Simulation summary

DFT-PBE gives CdZn3O4 (space group P3m1) (remark: without LO-TO splitting) a highest zone-center phonon of 535 cm⁻¹.